Computed values

crystal & system & method & remark & result \\
\hline
Ge(111) with a monolayer of H (one on each outermost Ge atom) & etch step (*Ge)SiH3 + H2O(g) → *GeH + SiH3(OH)(g) (H2O breaking the last Si-Ge back bond), 1.25 nm² supercell & rev-vdW-DF2//r²SCAN+rVV10 & r2SCAN+rVV10 missed its lab check on barriers & energy barrier from the adsorbed reactants to the transition state 1.08 eV; barrier height relative to the separated reactants 0.95 eV; reverse barrier from the adsorbed products 1.43 eV; overall energy barrier (largest increase from any state to a subsequent one, including desorption) 1.08 eV \\
α-cristobalite SiO2(101) with 4.9 single silanols per nm² & reaction O-ZnCl* + H2O → O-Zn(OH)* + HCl (co-reactant's ligand exchange; following O-H* + ZnCl2 → O-ZnCl* + HCl; the grafted Zn is bonded to one O and one OH of the surface), 1.63 nm² cell & HSE06-D3(BJ)//r²SCAN+rVV10 & r2SCAN+rVV10 missed its lab check on barriers & Ea (from the adsorbed state) 1.55 eV; ETS relative to the separated reactants 0.57 eV; reverse barrier from the adsorbed products 0.08 eV; overall energy barrier including desorption (largest rise from any state to a subsequent one) 1.92 eV \\